Calculated properties

At the DFT-PBEsol level, the solute Si on the (111) surface of Ir (Fm-3m) (unreconstructed, with the B step (close-packed, with a triangular microfacet), on the vicinal (332) surface with terraces 12.5 Å wide, one Si per 8.1 Å of step, with Si as an adatom on the terrace, in an hcp hollow) shows a height above the unrelaxed terrace of 1.68 Å and a shortest Si-Ir distance of 2.36 Å.